First-principles data

cubic Gd₃SnO in Pm3̄m, no. 221 was studied in r2SCAN meta-GGA, where its maximum magnetic moment on an individual atom equals 7.12 μB, its μ_0M_s equals 0.00 T, its abs(P(E_F)) equals 0.00 % and its ferromagnetic stabilization energy relative to the lowest competing magnetic order equals -19 meV per magnetic atom.